Computed values

Calculations on a free-standing (111) slab of monoclinic (P21/c) ZrO2 with 8 cation layers (adsorbate density 4 H2O/49 Å² on each face) with r2SCAN+rVV10 (remark: not checked against measurements; sensitive to the arrangement of H) yield an absolute value of the vacuum-level discontinuity across the film of 0.00 eV and a shift in bulk-based ionization potential from the bare-slab value (averaged over both surfaces) of -0.82 eV. With PBEsol on r2SCAN+rVV10 geometries, we obtain for a free-standing (101) film of 2 cation layers cut from tetragonal (P42/nmc) Hf0.5Zr0.5O2 (indexed on a 3.6 × 3.6 × 5.2 Å cell, Hf and Zr in alternate planes, with 4 H2O taken up on each face per 45 Å² cell) (remark: not checked against measurements; sensitive to the arrangement of H) an absolute value of the vacuum-level discontinuity across the film of 0.02 eV.